Calculations on RhCaF5 in C2/c, no. 15 (element: Rh) with PBEsol+U+V yield a mean linear-response U of 6.09 eV, a mean linear-response V (metal–ligand) of 1.86 eV and a d-orbital contribution to the valence band maximum from PBEsol+U+V of 38 %.